DFT results

band alignment in G0W0 (on r²SCAN's bands) run on (131) K3Mg2O6Sb surface (space group C2/m) finished: G0W0 ionization potential of the most stable surface = 6.16 eV, electron affinity χ at the G_0W_0 level = 0.00 eV